crystal & symmetry & system & theory & remark & formation energy [eV] \\
\hline
V$_{2}$Zr$_{4}$C$_{3}$N$_{3}$ & P3m1, #156 & v$_\text{C}^{×}$ defect (site 2 of 3), 36-atom cell, from the pure elements & LDA & doubtful: it includes the strain energy of another functional's geometry & 1.40 \\
CuAu$_{6}$ & P4/mmm, #123 & V$_\text{Au}^{×}$ defect (10-fold site), 28-atom cell, Cu-rich & BEEF-vdW & doubtful: it includes the strain energy of another functional's geometry & 0.12 \\
MnRbO$_{2}$ & P$\bar{1}$, #2 & V$_\text{O}^{×}$ defect (site 6 of 6), 24-atom cell, from the pure elements & r2SCAN+rVV10 & not the ground state; doubtful: the run may have ended in a false, metastable or unconverged electronic or spin state & 4.54 \\
TaBa$_{2}$O$_{4}$ & I4/mmm, #139 & V$_\text{O}^{×}$ defect (next to 1 Ta), 35-atom cell, from the pure elements & r2SCAN & doubtful: it includes the strain energy of another functional's geometry & 6.74 \\
full-Heusler Ga$_{2}$RhLi & - & V$_\text{Li}^{×}$ defect, 64-atom cell, from the pure elements & PET-MAD-S 1.6 (machine-learned potential) & - & 0.65 \\
Hf3TaFe4 & P4/mmm & neutral Hf-on-Fe antisite (14-fold site), 32-atom cell, from the pure elements & PET-OMat-S (machine-learned potential) & - & 2.22 \\
Ga$_{2}$HgSe$_{3}$Te & P1, #1 & V$_\text{Ga}^{×}$ defect (site 2 of 2), 35-atom cell, from the pure elements & HSE06 & - & 3.09 \\
Fe$_{3}$UB$_{2}$ & P6/mmm, #191 & V$_\text{B}^{×}$ defect, 36-atom cell, from the pure elements & LDA & doubtful: it includes the strain energy of another functional's geometry & 2.49 \\
Nb$_{3}$Ta$_{5}$C$_{2}$N$_{2}$ & P3m1, #156 & V$_\text{Ta}^{×}$ defect (site 3 of 5), 48-atom cell, from the pure elements & r2SCAN+SOC & - & 2.76 \\
Ge7Si3C4 & Cm & neutral Ge interstitial, 42-atom cell, from the pure elements & r2SCAN & - & 2.29 \\
CoZrSi$_{3}$ & Cmmm, #65 & V$_\text{Co}^{×}$ defect, 50-atom cell, from the pure elements & HSE06 & doubtful: it includes the strain energy of another functional's geometry & 1.34 \\
GaNb$_{4}$C$_{2}$P & P$\bar{6}$m2, #187 & V$_\text{C}^{×}$ defect, 32-atom cell, from the pure elements & MACE-MPA-0 (machine-learned potential) & - & 1.78 \\
Mg3Cd3Se4Te2 & P3m1 & neutral Mg-on-Se antisite (site 2 of 4), 48-atom cell, from the pure elements & r2SCAN & - & 5.59 \\
Al$_{4}$InP$_{4}$As & Imm2, #44 & V$_\text{P}^{×}$ defect (site 2 of 4), 30-atom cell, from the pure elements & r2SCAN+D3(BJ) & - & 4.71 \\
RuMoHf$_{2}$ & P4/mmm, #123 & Hf$_\text{Ru}^{×}$ defect, 32-atom cell, from the pure elements & PBEsol & - & 2.13 \\
Sn$_{2}$TiWS$_{8}$ & C2/m, #12 & V$_\text{Sn}^{×}$ defect, 24-atom cell, from the pure elements & PBEsol & - & 2.84 \\
AuAsTe & Pca2$_{1}$, #29 & V$_\text{Te}^{×}$ defect, 24-atom cell, from the pure elements & mBEEF & doubtful: it includes the strain energy of another functional's geometry & 2.09 \\
AlZn$_{3}$ & I4/mmm, #139 & V$_\text{Al}^{×}$ defect, 32-atom cell, Zn-rich & SevenNet-l3i5 (machine-learned potential) & - & 0.07 \\
MgLiKO$_{2}$ & C2/m, #12 & Li$_\text{K}^{×}$ defect, 30-atom cell, from the pure elements & PBEsol+D3(BJ) & doubtful: it includes the strain energy of another functional's geometry & 0.50 \\
Y$_{3}$MgBa$_{3}$Se$_{8}$ & R$\bar{3}$m, #166 & Mg$_\text{Se}^{×}$ defect (6-fold site), 30-atom cell, from the pure elements & PBEsol & - & 6.08 \\
Y2Ge & P31m & neutral Y vacancy (12-fold site), 27-atom cell, Y-rich & r2SCAN+SOC & doubtful: it includes the strain energy of another functional's geometry & 1.48 \\
Bi$_{4}$Ni$_{4}$Zr$_{2}$Hf & Fmm2, #42 & V$_\text{Ni}^{×}$ defect, 33-atom cell, from the pure elements & r2SCAN & - & 1.05 \\
Ag$_{2}$Au$_{3}$Sr & P6/mmm, #191 & V$_\text{Au}^{×}$ defect, 36-atom cell, from the pure elements & MACE-MPA-0 (machine-learned potential) & - & 0.96 \\
Co$_{5}$Ru$_{4}$NbTa$_{2}$ & Pm, #6 & V$_\text{Ru}^{×}$ defect (next to 6 Co, 1 Nb, 2 Ru and 3 Ta), 24-atom cell, from the pure elements & PBEsol & - & 2.21 \\